DFT results

Task: estimate the r2SCAN on HSE06 geometries result for a La_Hf-Li_i pair in monoclinic HfO2 in No. 14 (charge +2, spin 1, about C1 symmetry, nucleus: La with 7 O at 2.29 to 2.44 Å, part of the defect, 2.38 Å from the atom with the most spin).
Answer: N↑ − N↓ in the atom's Voronoi cell 0.041 electrons